First-principles data

Within DFT (r2SCAN), Ti3SnN (Cmcm) is found to have a shortest Ti–N distance of 2.06 Å and a shortest Ti–Sn distance of 2.82 Å. HgWCl6 (C2/m) was studied in r2SCAN+U+rVV10, where its shortest W–Cl distance equals 2.30 Å and its shortest Hg–Cl distance equals 2.62 Å. NaYCd2O4 (I4/mmm) was studied in DFT (r2SCAN), where its shortest Y–O distance equals 2.27 Å, its shortest Na–O distance equals 2.33 Å and its shortest Cd–O distance equals 2.34 Å. AuHf3C2 (No. 194) was studied in DFT (r2SCAN), where its shortest Hf–C distance equals 2.25 Å and its shortest Hf–Au distance equals 2.93 Å. Within r2SCAN+rVV10, NbCs2Cl6 (No. 225) is found to have a shortest Nb–Cl distance of 2.43 Å and a shortest Cs–Cl distance of 3.62 Å. Within r2SCAN+rVV10, Ho(C2O4)F·4H2O (C2/c) is found to have a shortest H–O distance of 0.97 Å, a shortest C–O distance of 1.25 Å and a shortest Ho–F distance of 2.16 Å. Within DFT (r2SCAN), Zn3PdCa (No. 63) is found to have a shortest Pd–Zn distance of 2.46 Å and a shortest Ca–Zn distance of 3.08 Å. FrAm2Cl8 (C2/m) was studied in r2SCAN+rVV10, where its shortest Am–Cl distance equals 2.74 Å and its shortest Fr–Cl distance equals 3.51 Å. Within DFT (r2SCAN), Ba2PdPtCu6 (R-3m) is found to have a shortest Cu–Cu bond length of 2.43 Å, a shortest Pt–Cu distance of 2.45 Å, a shortest Pd–Cu distance of 2.52 Å and a shortest Ba–Cu distance of 3.17 Å. Within DFT (r2SCAN), Tc2PdCsO8 (No. 12) is found to have a shortest Tc–O distance of 1.72 Å, a shortest Pd–O distance of 2.07 Å and a shortest Cs–O distance of 3.11 Å. Y2Pt3Al4Ge (P-4m2) was studied in DFT (r2SCAN), where its shortest Pt–Al distance equals 2.40 Å, its shortest Al–Ge distance equals 2.55 Å and its shortest Y–Al distance equals 3.20 Å. CuBi (Pmma) was studied in r2SCAN+rVV10, where its shortest Cu–Cu bond length equals 2.55 Å and its shortest Cu–Bi distance equals 2.67 Å. AgV4S8 (Pm) was studied in r2SCAN+rVV10, where its shortest V–S distance equals 2.33 Å and its shortest Ag–S distance equals 2.38 Å. Within DFT (r2SCAN), Co7P4 (No. 187) is found to have a shortest Co–P distance of 2.14 Å. Within DFT (r2SCAN), Zn8CaSr3 (No. 160) is found to have a shortest Zn–Zn bond length of 2.78 Å, a shortest Ca–Zn distance of 3.29 Å and a shortest Sr–Zn distance of 3.29 Å. Within DFT (r2SCAN), Rh2Ca3H12 (No. 164) is found to have a shortest Rh–H distance of 1.64 Å and a shortest Ca–H distance of 2.41 Å. Within r2SCAN+rVV10, Rb4SeS (R-3m) is found to have a shortest Rb–S distance of 3.33 Å and a shortest Rb–Se distance of 3.42 Å. Within r2SCAN+rVV10, CuAg2Cl2F (No. 36) is found to have a shortest Cu–F distance of 2.13 Å, a shortest Cu–Cl distance of 2.21 Å and a shortest Ag–F distance of 2.32 Å. Bi2Ru3Zr2 (No. 160) was studied in DFT (r2SCAN), where its shortest Ru–Bi distance equals 2.74 Å and its shortest Zr–Ru distance equals 2.76 Å. RhNi4Mo (No. 216) was studied in DFT (r2SCAN), where its shortest Ni–Ni bond length equals 2.31 Å, its shortest Mo–Ni distance equals 2.71 Å and its shortest Ni–Rh distance equals 2.71 Å. CsNaS2H2 (No. 87) was studied in DFT (r2SCAN), where its shortest H–S distance equals 1.35 Å, its shortest Na–S distance equals 2.77 Å and its shortest Cs–S distance equals 3.72 Å. Within DFT (r2SCAN), Zn3Ag3Mg (No. 176) is found to have a shortest Ag–Zn distance of 2.68 Å and a shortest Mg–Ag distance of 2.84 Å. InNiSc2 (No. 123) was studied in DFT (r2SCAN), where its shortest Sc–Ni distance equals 2.74 Å and its shortest Sc–In distance equals 3.13 Å. Within DFT (r2SCAN), HfNi6Sn (P4/mmm) is found to have a shortest Hf–Ni distance of 2.61 Å, a shortest Ni–Ni bond length of 2.61 Å and a shortest Ni–Sn distance of 2.61 Å. Within DFT (r2SCAN), Ti4Mg (No. 71) is found to have a shortest Ti–Ti bond length of 2.77 Å and a shortest Mg–Mg bond length of 2.97 Å. Within DFT (r2SCAN), Cr4W5V (No. 123) is found to have a shortest W–Cr distance of 2.61 Å and a shortest V–W distance of 2.64 Å. Within DFT (r2SCAN), Sn2CuPdMg2Li2 (No. 115) is found to have a shortest Cu–Sn distance of 2.76 Å, a shortest Li–Sn distance of 2.76 Å, a shortest Li–Mg distance of 2.77 Å and a shortest Mg–Pd distance of 2.77 Å. Within DFT (r2SCAN), ZnCuRh2 (No. 8) is found to have a shortest Cu–Zn distance of 2.60 Å and a shortest Rh–Rh bond length of 2.60 Å. Within DFT (r2SCAN), IrCo2Nb (No. 63) is found to have a shortest Co–Ir distance of 2.54 Å and a shortest Nb–Co distance of 2.63 Å. Na4Ni5P6O22 (No. 14) was studied in r2SCAN+U, where its shortest P–O distance equals 1.50 Å, its shortest Ni–O distance equals 2.01 Å and its shortest Na–O distance equals 2.27 Å. AlGa2Sc8 (No. 71) was studied in DFT (r2SCAN), where its shortest Sc–Ga distance equals 2.86 Å, its shortest Sc–Sc bond length equals 3.01 Å and its shortest Sc–Al distance equals 3.03 Å. Co2Tl3Br8 (No. 2) was studied in r2SCAN+U+rVV10, where its shortest Co–Br distance equals 2.38 Å and its shortest Tl–Br distance equals 3.01 Å.